Simulation summary

4H-SiC (P63mc), Ga on Si's site next to a vacancy of C, 4H polytype, charge 0, spin 1/2, on the hexagonal site of Si and the quasi-cubic site of C, about Cs symmetry, nucleus: C with 4 Si at 1.88 to 1.91 Å, 1.89 Å from the atom with the most spin / r2SCAN on HSE06 geometries (remark: in a test radical the isotropic part was over 25% off the all-electron value) / isotropic ¹³C hyperfine coupling constant: 26.8 MHz / anisotropic ¹³C HFC A_aniso (A∥ = A_iso + 2A_aniso): 2.10 MHz
cubic diamond (carbon), defect pair of a substitutional O atom and a substitutional Mg atom (OC–MgC), charge -1, spin 1/2, about Cs symmetry, nucleus: C with 4 C at 1.50 to 1.56 Å, 1.5 Å from the atom with the most spin / PBEsol on HSE06 geometries / isotropic ¹³C hyperfine coupling constant: -13.4 MHz / anisotropic ¹³C HFC A_aniso (A∥ = A_iso + 2A_aniso): -0.94 MHz / ∫(ρ↑ − ρ↓) dV over the atom's Voronoi cell: 0.000 electrons